Calculated properties

DFT (r2SCAN) gives fcc Cu symmetric tilt Σ5 (310)/[001] GB with Ru solute (solute concentration at the boundary of 1 atom/0.81 nm²) (remark: not checked against measurements) a free-surface segregation energy from a substitutional site in bulk Cu (negative if bound) (solute at its most stable site on either fracture surface) of -0.07 eV.